- the gas-phase dissociative ionization e⁻ + MoCl3(NEt2) → MoCl2(NEt2) + Cl⁺ + 2 e⁻: PBE0-D3(BJ)//ωB97X-D3(BJ) (remark: not checked against measurements) thermochemical threshold Eth(0 K) 16.39 eV
- clean Ge(001)-2×1, strained by −1.5% in its plane, reaction Si2H6(g) → SiH3* + SiH3* (dissociative adsorption; the two halves go to the two atoms of one dimer) at whichever two nearby dimer atoms give the lowest path (bare Ge and bare Ge), 2.48 nm² cell: r2SCAN+rVV10 bond length d_Si–Ge in the reaction product (shorter of two new bonds) 2.37 Å, newly formed Si-Ge bond length in the product (longer of two) 2.38 Å
- hexagonal gallium(III) nitride, Ti at an interstitial site, spin-polarized, total moment 0 μB at charge state +4 and 1 μB at charge state +3: r2SCAN + one-dimensional multiphonon theory with HSE06 coupling (remark: from an extrapolated curve; other routes probably dominate; such values missed their lab check badly, and real capture can be far faster) direct non-radiative multiphonon capture cross-section for electrons at 300 K, defect initially in charge state +4 3.5e-20 cm²
- monoclinic HfO2 (P21/c), Os on Hf's site, net spin 1 μB at charge -3 and 0 μB at charge -4, in a metastable form at charge -3: DD-r2SCAN (remark: one charge is never the lowest (negative U); such barriers missed their lab check, and real ones can be far lower) classical barrier for electron capture at charge state -3 (configuration-coordinate diagram) 0.16 eV, nonradiative electron capture barrier in the Marcus approximation, charge state -3 before capture 0.15 eV
- reaction Ru(dmbd)* → Ru(CH3C(CH)C(CH2)CH3)* + H* on Ru(0001), dmbd: 2,3-dimethylbutadiene: harmonic transition-state theory on RPBE//rev-vdW-DF2 lg(k_fwd/s⁻¹) at 200 °C 3.6, lg(k_fwd/s⁻¹) at 300 °C 5.1, lg(k_fwd/s⁻¹) at 400 °C 6.1, log10 of the backward rate constant in site⁻¹ s⁻¹ at 300 °C and unit coverages 8.1
- polar orthorhombic (Pca21) ZrO2 with Bi on 18.8% of the cation sites and compensating vacancies on 4.69% of the O sites, stress-free, one quasi-random Zr26Bi6O61 cell: r²SCAN (remark: not checked against measurements; a more distorted form of the stress-free polar phase is lower) mean high-frequency relative permittivity 5.25
- one added water molecule (whole or as two hydroxyls) in amorphous In-Zn oxide (In:Zn = 5:1), at a site beside a void where it rests at charge 0 as two hydroxyls, with O bonded to In at 2.25 Å, In at 2.33 Å, In at 2.36 Å, and O bonded to In at 2.18 Å, In at 2.28 Å, In at 2.35 Å, Fermi level at the conduction band minimum, against water vapour: DD-PBE0 (remark: a learned potential made the glass; not checked against measurements, and a related check on crystals missed; without dispersion; one site in one model) defect formation energy, q = 0 -1.38 eV
- N(CH3)3(a) → CH3N(CH2)CH3(a) + H(a) on CoAl(110)-Al/Co: harmonic transition-state theory on optB88-vdW//rev-vdW-DF2 (remark: the same calculation in rev-vdW-DF2 missed its lab check on barriers) lg(k_fwd/s⁻¹) at 200 °C 6.5, lg(k_fwd/s⁻¹) at 300 °C 7.5, lg(k_fwd/s⁻¹) at 400 °C 8.2, log10 of the backward rate constant in site⁻¹ s⁻¹ at 300 °C and unit coverages 4.3, log10 of the reactive uptake coefficient per gas-surface collision at T = 300 °C -1.0
- TiBr2(a) → TiBr(a) + Br(a) on TiN(100)-N/Ti: harmonic transition-state theory on r2SCAN+rVV10//rev-vdW-DF2 (remark: the same calculation in rev-vdW-DF2 missed its lab check on barriers) lg(k_fwd/s⁻¹) at 200 °C -1.6, lg(k_fwd/s⁻¹) at 300 °C 0.9, lg(k_fwd/s⁻¹) at 400 °C 2.7, log10 of the backward rate constant in site⁻¹ s⁻¹ at 300 °C and unit coverages 10.9
- gaseous BH3(PH3)⁻, doublet, in loosely held pieces, anion of: trihydrido(phosphine)boron: ωB97X-D3(BJ) (remark: the ion is at best metastable) zero-point vibrational energy (ZPVE) 1.358 eV, lowest harmonic vibrational frequency 38 cm-1, highest harmonic frequency 2440 cm-1
- amorphous InGaZnO4 with 6.9 OH groups/nm², C atom (in a molecule with no bond to the surface; bonded to 3 H and N; one of 2 alike) of intact adsorbed SiMe3(NMe2), 0.86 nm⁻² coverage: r2SCAN ΔSCF on r2SCAN+rVV10 geometries (remark: not checked against measurements; one small patch, and a learned potential made the glass; the surface is metastable, as it has a lower form) EB(C 1s) − EB(C 1s of C bonded to 3 H and one N in SiMe3(NMe2) gas) -0.62 eV, initial-state C 1s CLS (ref.: C bonded to 3 H and N in gas-phase DMATMS) 0.36 eV, final-state contribution to the C 1s core-level shift relative to C bonded to 3 H and N in gas-phase SiMe3(NMe2) -0.98 eV
- silicon carbide (SiC) (P63mc), 4H phase, isotropic in-plane tensile strain in (0001), relaxed along the plane normal: RPBE mean in-plane Cauchy stress at a biaxial strain of 0.8% 4.37 GPa, mean in-plane Cauchy stress at a biaxial strain of 2% 10.3 GPa, mean in-plane Cauchy stress at a biaxial strain of 4% 18.9 GPa, mean in-plane Cauchy stress at a biaxial strain of 6% 25.9 GPa, mean in-plane Cauchy stress at a biaxial strain of 8% 31.4 GPa, mean in-plane Cauchy stress at a biaxial strain of 10% 35.6 GPa
- interfacial Si dangling bond (O₂Si back-bonds) at the Si(110)/SiO2 interface, 1.4 Å into the amorphous SiO2 from interface 1, total charge 0, reaction: Si• + NH3 → Si-NH2 + H: LC-ωPBE (remark: one path at one site in one model; the released atom ends up bonded, not free; an end point may not be fully relaxed; not checked against measurements) initial-state energy, EIS, with the lone neutral dangling bond and NH3 in the gas phase as the energy zero 0.45 eV
- reaction Mo((CH3)3CN)2(N(CH3)2)(NH2)* → Mo((CH3)3CN)2(N(CH3)2)(NH)* + H* on Mo/N-terminated β-Mo2N(001): optB88-vdW//rev-vdW-DF2 (remark: this method puts whole depositions too far uphill; the program warned about an electronic state) ΔE of reaction with adsorbates at infinite separation 0.32 eV
- a-InGaZnO (In:Ga:Zn = 2:2:1), O atom (bonded to 3 In and 1 Zn; 2.71 Å from the defect) at interstitial H (charge -1; as H on metal; nearest metals In at 1.9 Å, In at 2.0 Å, In at 2.2 Å, Zn at 2.9 Å and Ga at 3.2 Å): r²SCAN (remark: such values missed their lab check; a learned potential made the glass; usually not the lowest form at this charge) electric quadrupole coupling constant C_Q of the O-17 nucleus -2.46 MHz, quadrupolar asymmetry parameter ηQ 0.56
- gas-phase reaction In(NMe2)3 → In(NMe2)2 + NMe2: a collision-limit estimate on PBE0-D3(BJ) (remark: not checked against measurements) upper-limit estimate of log10(k∞ / s⁻¹) at T = 200 °C -2.8, upper-limit estimate of log10(k∞ / s⁻¹) at T = 300 °C 1.2, upper-limit estimate of log10(k∞ / s⁻¹) at T = 400 °C 4.0